clean tungsten (110) surface, MoF6 adsorbed on a full inhibitor layer of butanal (bound by butanal → C4H7O* + ½ H2; 4.0 per nm²), surface cell area 1.48 nm² by r2SCAN+rVV10 (remark: the adsorbed precursor is ionized, so this holds only at about one per cell) → minimum F(molecule)–H(inhibitor) distance 2.22 Å, height of the precursor Mo atom above the topmost heavy atom of the undisturbed layer 0.9 Å, net Bader charge on the adsorbed molecule -0.70 e